Computed values

* bare (111) slab of bixbyite-phase In2O3, O atom (in ClMoO2; bonded to Mo, and to In of the surface; one of 2 alike) of reacted MoO2Cl2 (split into ClMoO2 (on In and O) and Cl (on In)), coverage = 0.56/nm2: r²SCAN+rVV10 (remark: other products may be lower) r(O-Mo) 1.74 Å, O–In bond length to the surface 2.31 Å, height above the topmost non-hydrogen atom of the adsorbate-free surface 0.9 Å
* gas-phase electron-impact dissociative ionization e + SbF2Br → SbF2⁺ + Br + 2e: CCSD(T)//ωB97X-D3(BJ) (remark: not checked against measurements) 0 K thermochemical limit for the reaction 11.60 eV
* Sr and Sn co-doped wurtzite AlN (4.17% and 4.17% of cation sites, respectively), fully relaxed Al44Sr2Sn2N48 supercell, one special quasi-random structure: r²SCAN longitudinal wave velocity along the c axis at constant electric displacement 10.11 km s⁻¹
* isolated V atom on suspended pristine bilayer SiO2 (hexagonal), as-landed position, N_sheet = 84 with PBC: r²SCAN+rVV10 HOMO energy relative to the vacuum level on the atom's side -2.83 eV, lowest unoccupied level relative to vacuum on the atom side -2.65 eV